Simulation summary

GW (G0W0@PBE) run on B1 lithium chloride, biaxially strained by +2.4% in the (110) plane finished: calculated Eg^dir = 8.887 eV [experiment: unstrained LiCl (rock salt, Fm-3m): band gap = 9.4 eV (mostly low-temperature values)]
HSE06 run on Sc2InYN4 (Cmmm) finished: calculated Eg^dir = 1.853 eV
HSE06@PBE run on zinc sulfate (F-43m), pressure: 1.5 GPa finished: calculated Eg^dir = 6.400 eV
WC run on lead selenide (Cmcm) finished: calculated Eg^dir = 0.720 eV [experiment: PbSe (rocksalt, Fm-3m): smallest direct gap = 0.29 eV (300 K, direct)]